Calculated properties

gaseous YCp2H, name: bis(cyclopentadienyl)hydridoyttrium; G0W0@ωB97X-D3(BJ)//ωB97X-D3(BJ) (remark: not checked against measurements); IE of occupied level 7, numbered from the top with degenerate levels merged 13.8 eV; IE of occupied level 8, numbered from the top with degenerate levels merged 17.5 eV; IE of occupied level 9, numbered from the top with degenerate levels merged 18.0 eV; IE of occupied level 10, numbered from the top with degenerate levels merged 22.5 eV; IE of occupied level 11, numbered from the top with degenerate levels merged 26.7 eV; IE of occupied level 12, numbered from the top with degenerate levels merged 31.7 eV
gaseous BCl3(AsH3), name: (arsine)trichloroboron; G0W0@ωB97X-D3(BJ)//ωB97X-D3(BJ); IE of occupied level 7, numbered from the top with degenerate levels merged 15.3 eV; IE of occupied level 8, numbered from the top with degenerate levels merged 17.1 eV
gaseous CFClI, name: chlorofluoroiodomethyl radical; G0W0@ωB97X-D3(BJ)//ωB97X-D3(BJ) (remark: not checked against measurements); IE of occupied level 7, numbered from the top with degenerate levels merged 13.9 eV; IE of occupied level 8, numbered from the top with degenerate levels merged 16.8 eV; IE of occupied level 9, numbered from the top with degenerate levels merged 17.2 eV; IE of occupied level 10, numbered from the top with degenerate levels merged 17.7 eV; IE of occupied level 11, numbered from the top with degenerate levels merged 17.9 eV; IE of occupied level 12, numbered from the top with degenerate levels merged 21.0 eV
gaseous SiF(OH)2, name: fluorodihydroxosilicon; G0W0@ωB97X-D3(BJ)//ωB97X-D3(BJ) (remark: not checked against measurements); IE of occupied level 7, numbered from the top with degenerate levels merged 16.2 eV; IE of occupied level 8, numbered from the top with degenerate levels merged 17.6 eV; IE of occupied level 9, numbered from the top with degenerate levels merged 18.6 eV; IE of occupied level 10, numbered from the top with degenerate levels merged 20.0 eV; IE of occupied level 11, numbered from the top with degenerate levels merged 32.0 eV; IE of occupied level 12, numbered from the top with degenerate levels merged 32.5 eV
gaseous LaCl2(NEt2), name: dichloro(diethylamido)lanthanum; G0W0@ωB97X-D3(BJ)//ωB97X-D3(BJ) (remark: not checked against measurements); IE of occupied level 7, numbered from the top with degenerate levels merged 11.6 eV; IE of occupied level 8, numbered from the top with degenerate levels merged 12.5 eV; IE of occupied level 9, numbered from the top with degenerate levels merged 12.9 eV; IE of occupied level 10, numbered from the top with degenerate levels merged 13.6 eV; IE of occupied level 11, numbered from the top with degenerate levels merged 13.9 eV; IE of occupied level 12, numbered from the top with degenerate levels merged 14.6 eV
gaseous TiCl2Br, name: bromodichlorotitanium; G0W0@ωB97X-D3(BJ)//ωB97X-D3(BJ) (remark: not checked against measurements); IE of occupied level 7, numbered from the top with degenerate levels merged 12.8 eV; IE of occupied level 8, numbered from the top with degenerate levels merged 12.9 eV; IE of occupied level 9, numbered from the top with degenerate levels merged 13.3 eV; IE of occupied level 10, numbered from the top with degenerate levels merged 13.7 eV; IE of occupied level 11, numbered from the top with degenerate levels merged 13.8 eV; IE of occupied level 12, numbered from the top with degenerate levels merged 24.1 eV
gaseous Fe(C4H6), name: (butadiene)iron; G0W0@ωB97X-D3(BJ)//ωB97X-D3(BJ) (remark: not checked against measurements); IE of occupied level 7, numbered from the top with degenerate levels merged 10.9 eV; IE of occupied level 8, numbered from the top with degenerate levels merged 11.2 eV; IE of occupied level 9, numbered from the top with degenerate levels merged 11.4 eV; IE of occupied level 10, numbered from the top with degenerate levels merged 11.6 eV; IE of occupied level 11, numbered from the top with degenerate levels merged 11.8 eV; IE of occupied level 12, numbered from the top with degenerate levels merged 12.0 eV
gaseous SiF(NH2), name: amidofluorosilicon; G0W0@ωB97X-D3(BJ)//ωB97X-D3(BJ); IE of occupied level 7, numbered from the top with degenerate levels merged 18.4 eV
gaseous C2F5CH2OH, name: 2,2,3,3,3-pentafluoro-1-propanol; G0W0@ωB97X-D3(BJ)//ωB97X-D3(BJ); IE of occupied level 7, numbered from the top with degenerate levels merged 16.8 eV; IE of occupied level 8, numbered from the top with degenerate levels merged 17.3 eV; IE of occupied level 9, numbered from the top with degenerate levels merged 17.9 eV; IE of occupied level 10, numbered from the top with degenerate levels merged 19.5 eV; IE of occupied level 11, numbered from the top with degenerate levels merged 19.7 eV
gaseous SiF3(NMe2), name: (dimethylamino)trifluorosilane; G0W0@ωB97X-D3(BJ)//ωB97X-D3(BJ); IE of occupied level 7, numbered from the top with degenerate levels merged 16.2 eV; IE of occupied level 8, numbered from the top with degenerate levels merged 16.4 eV; IE of occupied level 9, numbered from the top with degenerate levels merged 16.5 eV; IE of occupied level 10, numbered from the top with degenerate levels merged 16.5 eV; IE of occupied level 11, numbered from the top with degenerate levels merged 17.8 eV; IE of occupied level 12, numbered from the top with degenerate levels merged 18.1 eV
gaseous Ru(CO)3(thf), name: tricarbonyl(tetrahydrofuran)ruthenium; G0W0@ωB97X-D3(BJ)//ωB97X-D3(BJ) (remark: not checked against measurements); IE of occupied level 7, numbered from the top with degenerate levels merged 13.2 eV; IE of occupied level 8, numbered from the top with degenerate levels merged 13.5 eV; IE of occupied level 9, numbered from the top with degenerate levels merged 13.6 eV; IE of occupied level 10, numbered from the top with degenerate levels merged 13.7 eV; IE of occupied level 11, numbered from the top with degenerate levels merged 14.8 eV; IE of occupied level 12, numbered from the top with degenerate levels merged 15.1 eV
gaseous Si(nBu)F3, name: butyltrifluorosilane; G0W0@ωB97X-D3(BJ)//ωB97X-D3(BJ); IE of occupied level 7, numbered from the top with degenerate levels merged 15.3 eV; IE of occupied level 8, numbered from the top with degenerate levels merged 15.3 eV; IE of occupied level 9, numbered from the top with degenerate levels merged 15.8 eV; IE of occupied level 10, numbered from the top with degenerate levels merged 15.8 eV; IE of occupied level 11, numbered from the top with degenerate levels merged 16.6 eV; IE of occupied level 12, numbered from the top with degenerate levels merged 16.8 eV